Within PBE0-D3(BJ) on r2SCAN+rVV10 geometries, one H2O molecule in amorphous ZrSiO4 network (site of lowest insertion energy in one supercell, nearest atom of the unperturbed glass 1.96 Å from its center, tightest contact H–O 1.60 Å) (remark: not checked against measurements; a learned potential made the glass; bonds of the glass change; for the intact gas, which may also react with the glass) is found to have an incorporation energy E_inc (free-gas reference, negative means bound) of -1.28 eV.
an extra Ag atom in porous organosilicate glass (SiCOH) with two methyl groups to three Si (charge -1, Fermi level at mid-gap, mean over cells' lowest sites) was studied in r2SCAN+rVV10 on r2SCAN geometries (remark: not checked against measurements; the glass is a bond-switching model), where its solution energy referenced to bulk Ag equals 4.18 eV and its formation energy with μ_Ag set to the energy of an isolated Ag atom equals 1.01 eV.
The Co interstitial in RuSi [Pm-3m] was studied in RPBE on r2SCAN geometries (remark: not checked against measurements; a structure wasn't relaxed in its final electronic state), where its solution energy of Co relative to bulk Co equals 5.21 eV.
an excess Rh atom in non-crystalline HfAl2O5 (charge q = -1, E_F − E_VBM = E_g/2, mean of the per-cell minimum-energy sites) was studied in HSE06 on r2SCAN geometries (remark: not checked against measurements; a learned potential made the glass; the glass settled further in some cells), where its formation energy with μ_Rh set to the energy of an isolated Rh atom equals -0.90 eV.
Rh substituting for N in Nb2N [P-31m] (energetically preferred site among the inequivalent ones) was studied in PBEsol on r2SCAN geometries (remark: not checked against measurements), where its defect formation energy of dissolved Rh, chemical potentials set by bulk Rh and N2 equals 6.82 eV.
I bound to the O vacancy in IrO2 [P4_2/mnm] (I coordinated by 4 Ir and 6 O, vacancy formation energy included, I from HI releasing H2, removed O referenced to elemental O) was studied in RPBE on rescaled r2SCAN geometries (remark: not checked against measurements), where its dissolution energy neglecting zero-point vibrations equals 6.99 eV and its zero-point-corrected dissolution energy (zero-point term from r²SCAN) equals 7.02 eV.
Pd on Nb's site in NbSi2 [P6222] (rich limits set by the pure elements or spontaneous vacancies, ignoring other compounds) was studied in r2SCAN meta-GGA (remark: not checked against measurements), where its Pd impurity formation energy in the Nb-rich limit, referenced to bulk Pd equals 2.12 eV and its Pd impurity formation energy in the Si-rich limit, referenced to bulk Pd equals 0.52 eV.
Within PBEsol on r2SCAN geometries, Cu on Ti's site in TiSi [Pnma] (rich limits set by the pure elements or spontaneous vacancies, ignoring other compounds) (remark: not checked against measurements) is found to have a Cu impurity formation energy in the Ti-rich limit, referenced to bulk Cu of 2.97 eV and a Cu impurity formation energy in the Si-rich limit, referenced to bulk Cu of 1.26 eV.